Calculated properties

At the PBEsol level, diffusion of C along the fcc Rh Σ5 (210)[001] symmetric tilt GB (remark: the same calculation in r2SCAN missed its lab check) shows a relative energy of substitutional C, referenced to the most stable C state there of 1.40 eV and an interstitial C energy relative to the most stable C site there of 0.00 eV.
At the r2SCAN level, an O atom (bonded to 2 In and 1 Ga; 2.49 Å from the defect) at interstitial H (charge -1; as H on metal; nearest metals In at 2.0 Å, Ga at 2.1 Å, In at 2.2 Å, Ga at 2.6 Å and Ga at 3.0 Å) in amorphous InGaZnO_x (In/Ga/Zn molar ratio 2/2/1) (remark: not checked against measurements; a learned potential made the glass; usually not the lowest form at this charge; without the cell's charged background, about 0.2 eV higher per unit of positive charge; with the core hole its sign may differ) shows an O 1s binding energy shift in the initial-state approximation, relative to the O mean in the pristine film of -0.70 eV and a defect-induced initial-state shift in the O 1s binding energy of the same atom of -0.16 eV.
At the B3LYP-D4/C-PCM level, the second TS of aqueous Ta–O bond scission by the HF/H3O⁺ pair in TaO(OH)2-OTaO(OH)2 (a molecular model of Ta2O5) (3 further explicit waters, etchant at 1 mol/L, its parts already together, a path on which the metal first binds the new group; at this point: 2 H transfers) shows a d(Ta–O) for the bond to the leaving group of 2.021 Å and an unsigned wavenumber of the imaginary mode of 685 cm⁻¹.
At the PBE0-D3(BJ)/SMD//B3LYP-D4 level, Si–H bond rupture in aqueous medium with F⁻ as the etching species (SiGe represented by the cluster Si(GeH3)(SiH3)(OH)–H) (3 extra explicit H2O, [etchant] = 1 M, associative pathway) (remark: this method missed its lab check) shows a ΔG of the reactant complex vs. separated reactants (25 °C) of 17.9 kJ mol⁻¹, a G(TS1) − G(separated reactants) for Si–F formation at 25 °C of 46.9 kJ mol⁻¹, a ΔG of the first intermediate (adduct) vs. separated reactants at 25 °C of 29.1 kJ mol⁻¹, a relative Gibbs energy ΔG of INT2 (bond cleaved, incoming group bound to the central atom, 25 °C, separated reactants as zero) of 83.1 kJ mol⁻¹, a Gibbs free energy change at 25 °C from the separated reactants to the third transition state (2 H transfers) of 78.5 kJ mol⁻¹ and a free energy of the product complex with respect to the isolated reactants at 25 °C of -33.9 kJ mol⁻¹.
At the r2SCAN level, substitutional O (O_Au) in the off-centre configuration in Al2Au in Fm-3m shows an Ω_rel (supercell size: 192 sites) of -4.6 Å^3, a distance from the point-defect atom to the closest aluminum atom of 1.82 Å, an off-centre displacement of the O defect atom from its site of 1.36 Å and a net atomic charge of the O defect atom from Bader analysis of -1.84 e.
At the PW6B95-D3(BJ)//ωB97X-D3(BJ) level, gas-phase ligand exchange between WOCl4 and Al(CH3)3 to form WO(CH3)Cl3 and Al(CH3)2Cl (remark: not checked against measurements) shows a 298 K enthalpy of the transition structure for elementary step 1 of 2 on the singlet PES relative to infinitely separated reactants of -50.0 kJ mol⁻¹.
According to CCSD(T)//ωB97X-D3(BJ), F⁻ formation from gaseous AsOF3 by electron-induced ion-pair dissociation, leaving AsOF2⁺ (remark: not checked against measurements) has a thermochemical onset at 0 K of 11.96 eV.
According to CCSD(T)//ωB97X-D3(BJ), the gas-phase ion-pair formation e⁻ + V(vinyl)Cl3 → V(vinyl)Cl2⁺ + Cl⁻ + e⁻ (remark: not checked against measurements; some of this molecule's thresholds have a large triples correction; a ground state's spin is unsure) has a thermochemical onset at 0 K of 7.95 eV.
According to ωB97M-V//ωB97X-D3(BJ), gaseous Ti(OtBu)2 (name: bis(tert-butoxo)titanium) has a ground-state multiplicity of 3.
According to r2SCAN+rVV10, HfCl4 adsorbed on a full inhibitor layer of aniline (bound by aniline → C6H6N* + ½ H2; 2.0 per nm²) on bare Co(0001) (1.47 nm² cell) (remark: the inhibitors move aside, over an unknown barrier) has a shortest distance from the molecule's Hf to the surface's Co of 2.81 Å, a d(Hf_mol···N_inh), shortest of 2.13 Å, a z-position of the precursor Hf relative to the top heavy atom of the undisturbed layer of 0.5 Å and a Bader net charge of the adsorbate of -0.34 e.
At the r2SCAN level, Se-doped InP (F-43m, 3.1×10²⁰ cm⁻³, 1.56% of P sites substituted) (ordered neutral dopants, r2SCAN+rVV10 lattice parameters of the pristine host, spin-orbit coupling neglected) (remark: the same calculation in HSE06 missed its lab check) shows a calculated ΔEg on doping (host-like band edges) of -0.020 eV.
At the PBEsol level, a rutile TiO2 supercell (8 formula units) containing 1 oxygen vacancy and 1 Mg substituting for Ti ((001) epilayer, -2% biaxial strain, most stable atomic arrangement identified, sp. gr. Cm) (remark: not checked against measurements) shows a strain energy relative to the unstrained cell of 23.7 meV per formula unit and a ⟨σ∥⟩ (tension positive) of -6.2 GPa.